Formula  Space group  Method  Remark  Highest-frequency Γ mode without LO–TO splitting [cm⁻¹]
ScTe4  P4/mcc  GGA-PBEsol  without LO-TO splitting  238
Sr2Ca2SbBiO  I4mm  SevenNet-l3i5+D3(BJ) (machine-learned potential)  without LO-TO splitting  288
MgCuP  P-62m, No. 189  PET-OMat-S (machine-learned potential)  without LO-TO splitting  321
Ta2NbAl2  P4/mbm  GGA-PBEsol  without LO-TO splitting  483
Cu4Si  I4/m, No. 87  PET-OMat-S (machine-learned potential)  without LO-TO splitting  256
YTi2Co3  P4/mmm, No. 123  MACE-MPA-0 (machine-learned potential)  without LO-TO splitting  273
Pt3Cu2In  Cmmm, No. 65  GGA-PBEsol  without LO-TO splitting  227
Ta2Pd  P4/nmm, No. 129  rVV10  without LO-TO splitting  185